DFT-HSE06 run on interstitial Co inside the layer in free-standing monolayer 2H-MoTe2 (remark: such sites, shapes and spins missed their lab check) finished: Bader charge of the Co atom (charge -2) = 0.01 e
r²SCAN+rVV10 run on CoCl2 (10-14) with one CoCl2 unit added, added Co atom (originally bonded to 4 Cl) carrying 1 py (py = pyridine), 1.49 nm² cell finished: Bader charge of the Co atom = 1.18 e, total Bader charge of the ligands = 0.14 e, outward displacement of the Co atom = 0.55 Å, length of the Co atom's shortest bond to the surface = 2.23 Å, number of the Co atom's remaining bonds to the surface = 3
DFT-r2SCAN run on orthorhombic hafnium dioxide (HfO2) [No. 29], Co interstitial defect (remark: this charge state isn't settled) finished: Bader charge of the Co atom (defect charge +5) = 1.55 e, Bader charge of the Co atom (defect charge +4) = 1.51 e, Bader charge of the Co atom (defect charge +2) = 1.07 e
DFT-r2SCAN run on wurtzite BeO [P63mc], Co on Be's site finished: Bader charge of the Co atom (defect charge +1) = 1.62 e, Bader charge of the Co atom (defect charge 0) = 1.27 e, Bader charge of the Co atom (defect charge -1) = 0.73 e, Bader charge of the Co atom (defect charge -2) = 0.06 e, Bader charge of the Co atom (defect charge -3) = -0.74 e
DFT-r2SCAN run on c-boron nitride, Co interstitial defect finished: Bader charge of the Co atom (defect charge +3) = 0.90 e, Bader charge of the Co atom (defect charge +2) = 0.74 e, Bader charge of the Co atom (defect charge +1) = 0.52 e, Bader charge of the Co atom (defect charge 0) = 0.36 e, Bader charge of the Co atom (defect charge -1) = 0.03 e
r²SCAN+rVV10 run on (0001) surface of cobalt with one adatom, added Co atom (originally bonded to 3 Co) carrying 2 PF3, 1.31 nm² cell (remark: a state may be metastable) finished: Bader charge of the Co atom = 0.01 e, total Bader charge of the ligands = -0.18 e, outward displacement of the Co atom = 0.11 Å, length of the Co atom's shortest bond to the surface = 2.26 Å, number of the Co atom's remaining bonds to the surface = 3
DFT-r2SCAN run on cubic BAs [F-43m], Co on B's site (remark: this charge state isn't settled) finished: Bader charge of the Co atom (defect charge -1) = 0.26 e
DFT-r2SCAN run on diamond cubic elemental silicon, Co interstitial defect (remark: may be far off, from a poor partition) finished: Bader charge of the Co atom (defect charge +1) = 0.27 e, Bader charge of the Co atom (defect charge 0) = 0.07 e, Bader charge of the Co atom (defect charge -1) = -0.25 e
r²SCAN+rVV10 run on wurtzite CdSe [P63mc], Co on Cd's site finished: Bader charge of the Co atom (defect charge +1) = 0.90 e, Bader charge of the Co atom (defect charge 0) = 0.85 e
r²SCAN+rVV10 run on 2H-WSe2 [P63/mmc], Co on W's site finished: Bader charge of the Co atom (defect charge +1) = 0.48 e, Bader charge of the Co atom (defect charge 0) = 0.59 e, Bader charge of the Co atom (defect charge -1) = 0.65 e, Bader charge of the Co atom (defect charge -2) = 0.75 e
DFT-r2SCAN run on monoclinic tetraboron carbide (B4C) [No. 8], Co interstitial defect finished: Bader charge of the Co atom (defect charge +2) = 0.74 e, Bader charge of the Co atom (defect charge +1) = 0.49 e, Bader charge of the Co atom (defect charge 0) = 0.20 e, Bader charge of the Co atom (defect charge -1) = 0.07 e
r²SCAN+rVV10 run on cubic In3AlAs4 (indium aluminum arsenide) [No. 215], Co interstitial defect, an ordered alloy finished: Bader charge of the Co atom (defect charge +2) = 0.56 e, Bader charge of the Co atom (defect charge +1) = 0.29 e
r²SCAN+rVV10 run on zinc-blende InP [F-43m], interstitial Co finished: Bader charge of the Co atom (defect charge +2) = 0.63 e, Bader charge of the Co atom (defect charge +1) = 0.38 e
r²SCAN+rVV10 run on zinc-blende gallium(III) antimonide, Co-for-Ga substitution finished: Bader charge of the Co atom (defect charge 0) = 0.20 e, Bader charge of the Co atom (defect charge -1) = 0.24 e
DFT-r2SCAN run on monoclinic YAl3N4 (yttrium aluminum nitride) [No. 8], Co-for-Al substitution, an ordered alloy, on the 2a site with 4 N neighbours at a mean 1.96 Å finished: Bader charge of the Co atom (defect charge +2) = 1.32 e, Bader charge of the Co atom (defect charge +1) = 1.31 e, Bader charge of the Co atom (defect charge 0) = 1.23 e, Bader charge of the Co atom (defect charge -1) = 1.02 e, Bader charge of the Co atom (defect charge -2) = 0.55 e
DFT-r2SCAN run on monoclinic ScAl7N8 (scandium aluminum nitride) [No. 8], Co-for-Al substitution, an ordered alloy, on the 2a site with 4 N neighbours at a mean 1.91 Å (remark: this charge state isn't settled) finished: Bader charge of the Co atom (defect charge +2) = 1.31 e